First-principles data

interstitial H at the Σ3 (112)[11̄0] symmetric tilt grain boundary in CsCl-type NiAl, 1.24 solute atoms per nm² by DFT-r2SCAN (remark: not checked against measurements) → minimum E_seg with respect to an equivalent bulk NiAl site (negative if bound) -0.36 eV